InCuTe$_2$ (R3m), neutral Cu self-interstitial (Cu$_{\mathrm{i}}$), 28-atom simulation cell, with respect to the elemental phases
functional: r2SCAN+D3(BJ)
remark: doubtful: it includes the strain energy of another functional's geometry
defect formation energy: 0.98 eV